Simulation summary

Calculations on neutral v_Ag in AuAg2In (I4/mmm, tetragonal) (36-atom cell, chemical potentials of the pure elements) with MACE-MPA-0 (machine-learned potential) yield a formation enthalpy of 0.4 eV.
With TM, we obtain for neutral v_Ga (site 2 of 4) in Ga4Al2P3Sb3 (P3m1, trigonal) (36-atom cell, chemical potentials of the pure elements) (remark: doubtful: it includes the strain energy of another functional's geometry) a formation enthalpy of 1.6 eV.
Calculations on neutral Kr_i in Sr6N2BiSb (Fm-3m, cubic) (30-atom cell, chemical potentials of the pure elements) with MACE-MPA-0 (machine-learned potential) yield a formation enthalpy of 1.2 eV.
With PET-OMat-S (machine-learned potential), we obtain for neutral v_Te (site 1 of 6) in a sheet of BiIn2SbTe6 (20-atom cell, chemical potentials of the pure elements) a formation enthalpy of 0.7 eV.
With DFT-LDA, we obtain for neutral v_Ti in TiTaCr4 (F-43m, cubic) (24-atom cell, chemical potentials of the pure elements) (remark: doubtful: it includes the strain energy of another functional's geometry) a formation enthalpy of 5.3 eV.
With r²SCAN+rVV10, we obtain for neutral v_Se (site 5 of 5) in Mo4SSe5Te2 (P1, triclinic) (24-atom cell, chemical potentials of the pure elements) a formation enthalpy of 3.3 eV.
With optB88-vdW, we obtain for neutral Mg_Ge (site 1 of 3) in Sr2MgPd3Ge4 (P-4m2, tetragonal) (30-atom cell, chemical potentials of the pure elements) (remark: doubtful: it includes the strain energy of another functional's geometry) a formation enthalpy of -0.2 eV.
Calculations on neutral Ta_Pt in TaPt (P4/nmm, tetragonal) (Pt-rich limit, 32-atom supercell) with DFT-LDA (remark: doubtful: it includes the strain energy of another functional's geometry) yield a formation enthalpy of 3.2 eV.